Compound & Symmetry & Case & Functional & Remark & Result \\
\hline
anatase TiO2 with 3 Sn for Ti in 8 formula units & - & one quasi-random cell, stress-free, space group P2 & PBEsol & not checked against measurements & min. optical phonon freq. at Γ (24 atoms/cell, no NAC) 50 1/cm; highest Γ-point optical phonon frequency (24-atom cell, without LO-TO splitting) 786 1/cm \\
InGaZnO$_{4}$ in the amorphous state & - & Zn atom (bonded to 4 O; 3.09 Å from the defect) at an O vacancy (charge 0; the missing O was bonded to 3 In; nearest metals In at 1.7 Å, In at 1.8 Å, In at 2.1 Å, Zn at 3.1 Å and In at 3.2 Å) & HSE06 on r²SCAN geometries & such values missed their lab check; a learned potential made the glass & C_Q (e²qQ/h) of ⁶⁷Zn 28.8 MHz \\
thermal (plasma-free) ALD of Ir on Ir(111), Ir(acac)(CO)$_{2}$ + NH$_{3}$ chemistry & - & doses: 10 Pa for 2 s then 100 Pa for 10 s, with 5 s purges, acac: acetylacetonate & a mean-field microkinetic model on optB88-vdW//rev-vdW-DF2 (worse than guessing on published processes) & this model missed its lab check; the model has no sink for the precursor's carbon, so any that stays limits growth; unlimited, CVD-like growth from an endless supply of gas, with solid C favoured & net growth per cycle (GPC) of Ir at 400 °C 9.6 atoms/nm² \\
C$_{2}$H$_{2}$(a) → CHC(a) + H(a) on the Ni(111) facet & - & - & rev-vdW-DF2 & not checked against measurements & reaction energy for separately adsorbed reactants and products 0.31 eV \\
clean (0001) surface of ruthenium & - & reaction Hf(OtBu)4 → C16H35HfO4* + H* (by C-H scission; Hf(OtBu)4 = tetrakis(tert-butoxo)hafnium) at a full inhibitor layer of butylphosphonic acid (bound by BuPO3H2 → PC4H10O3* + ½ H2; 5.7 per nm²), 1.57 nm² cell, gas at 10 Pa & transition-state theory on optB88-vdW//r²SCAN+rVV10 & not checked against measurements; a surface atom is drawn up, over an unknown barrier; from a constrained structure, not a true saddle; its electronic state is in doubt; the reference layer relaxed to a lower form; with estimated vibrations & log10(k/s⁻¹) from the adsorbed state at 250 °C -72.5 \\
monoclinic hafnium oxide & - & O-site P (PO), on the O site with 3 Hf neighbours at a mean 2.08 Å, net spin 0 μB at charge +5 and 1 μB at charge +4, in a metastable form at charge +4 & HISS & it has rearranged away from the named sites; one charge is never the lowest (negative U); an unsure charge correction; such values missed their lab check & vertical emission energy for radiative electron capture at charge state +5 1.33 eV; vertical photoionisation energy for electron release from charge state +4 5.58 eV \\
wurtzite GaN with Sc on 33.3% of the cation sites & - & (0001) film at +1% biaxial strain, one quasi-random Ga32Sc16N48 cell, uniform polarization reversal through the layered hexagonal structure & r2SCAN & the same calculation in r2SCAN+rVV10 missed its lab check; real films switch at far lower fields & intrinsic coercive field from max. dE/dP along the path, forward switching 22.4 MV/cm; E$_{c}$,int from the path's maximum slope, backward direction 22.5 MV/cm \\
CN* on Al/Ni-terminated NiAl(110) & - & 0.94 nm² cell & RPBE//rev-vdW-DF2 & not checked against measurements; at best metastable in rev-vdW-DF2; lies above a mixture of thinner and denser layers in rev-vdW-DF2; may be far too high, as forms that rebuild the surface were set aside & ΔE$_{f}$ per adsorbate at θ = 11.7 nm⁻² (ref. CH$_{4}$(g), NH$_{3}$(g), H$_{2}$(g)) 3.75 eV \\
P21/m AuAl(010) with one adsorbed N atom per cell & - & 160 Å² surface cell, cell with β = 92° & r2SCAN & - & mean Al-N bond length at the interface with the substrate, added-atom bonds only 1.85 Å \\
dissociative (e,2e) reaction of gas-phase SiFI3 leading to neutral SiI3 and the F⁺ ion & - & - & CCSD(T)//ωB97X-D3(BJ) & not checked against measurements & reaction threshold energy from thermochemistry at 0 K 23.49 eV \\
water attack on Si(OH)F$_{2}$-H with Si–H bond rupture in aqueous media & - & 3 further explicit waters, in pure water, associative path & ωB97M-V/SMD//B3LYP-D4 & this method missed its lab check & G(reactant complex) − G(separated reactants) at 25 °C 14.6 kJ/mol; activation free energy from the separated reactants to the first transition state (Si–O bond formation) at 25 °C 21.6 kJ/mol; Gibbs free energy of the intermediate (adduct) relative to the separated reactants at 25 °C 17.8 kJ/mol; ΔG‡ of TS2 measured from the separated reactants at 25 °C (Si–H scission and 3 H transfers) 77.3 kJ/mol; Gibbs free energy of the product complex relative to the separated reactants at 25 °C -80.0 kJ/mol \\
amorphous Si3N4 with 4.3 NH2 and 4.3 NH per nm² & - & reaction [C5H7O2]* + Hf(NMe2)4 → NMe2* + [C5H7O2]Hf(NMe2)3 (Hf(NMe2)4 = tetrakis(dimethylamido)hafnium) at a full inhibitor layer of acetylacetone (enol) (bound by Hacac + NH2* → C5H7O2* + NH3; 3.4 per nm²), less one molecule per cell,, 1.16 nm² cell, gas at 10 Pa & transition-state theory on HSE06-D3(BJ)//r²SCAN+rVV10 & not checked against measurements; from a constrained structure, not a true saddle; its edge-sharing tetrahedra may be unusually reactive; one patch of a glass that a learned potential made; the final products' energy is unknown; the slab has a lower form; with estimated vibrations & log₁₀ of the net reaction rate per surface site (s⁻¹) at 150 °C, side reactions ignored -45.8; log₁₀ of the net reaction rate per surface site (s⁻¹) at 250 °C, side reactions ignored -38.4; log₁₀ of the net reaction rate per surface site (s⁻¹) at 350 °C, side reactions ignored -33.3 \\
Al_Mo defect in a free-standing 2H-MoSe$_{2}$ monolayer & - & - & HSE06 & such sites, shapes and spins missed their lab check & separation between the Al atom and its closest neighbour, Se, for q = +1 2.52 Å; Q$_{B}$(Al) at q = +1 2.23 e; separation between the Al atom and its closest neighbour, Se, for q = 0 2.54 Å; Q$_{B}$(Al) at q = 0 2.24 e; separation between the Al atom and its closest neighbour, Se, for q = -1 2.51 Å; Q$_{B}$(Al) at q = -1 2.25 e \\
isolated neutral Ni–Ga atom pair & - & lowest electronic state found, head-on collision, by centre-of-mass energy & scalar-relativistic LDA & not checked against measurements & minimum interatomic separation R$_{min}$ in a collision at 1000 eV 0.545 Å; minimum interatomic separation R$_{min}$ in a collision at 3000 eV 0.3858 Å \\
gaseous Rh(MeCp)(C2H4)2⁺ & - & doublet, cation of: bis(ethylene)(methylcyclopentadienyl)rhodium & ωB97X-D3(BJ) & - & length of the shortest bond between central Rh and ligand C 2.167 Å; max. central atom-ligand distance d(Rh-C) 2.267 Å; C2H4-Rh-C2H4 angle 97 degrees; C2H4-Rh-MeCp angle 130 degrees \\
alpha-alumina & R$\bar{3}$c & Ge-vacancy pair (GeAl–VAl), charge -1, spin 1/2, about C1 symmetry, nucleus: Ge with 6 O at 1.84 to 1.95 Å, part of the defect, 5.46 Å from the atom with the most spin & HSE06 & - & nuclear quadrupole coupling constant C$_{Q}$ of ⁷³Ge -8.23 MHz; η 0.14; net spin within the atom's Voronoi cell 0.000 electrons \\